Formula; Space group; Functional; Remark; Mean Fermi velocity [10⁵ m/s]
hexagonal AgAu; P-6m2, No. 187; DFT-PBE; -; 12.81
orthorhombic Se (selenium); Pbam, No. 55; DFT (LDA); doubtful; 10.94
orthorhombic Cu₂Ni; Immm, No. 71; DFT (LDA); -; 4.898
trigonal AuInTe₂; P3m1, No. 156; DFT-PBEsol; doubtful; 3.227